{"formula": "(111) facet of In2O3 in the bixbyite structure, hydroxylated to 3.4 bridging OH per nm²", "case": "surface In atom (bonded to 5 O, and to N of the adsorbate; 1.1 Å below the adsorbate-free surface's top heavy atom; one of 2 alike) beside the adsorbed product of the step O-H* + Ti(NMe2)4 → O-Ti(NMe2)3* + HNMe2, surface coverage 0.56 nm⁻²", "xc": "HSE06 ΔSCF on r2SCAN+rVV10 geometries", "remark": "its lab check passed, but had no case like this; the product may have lower forms", "core-level In 3d5/2 binding-energy shift (relative to the substrate's own line) [eV]": -0.12}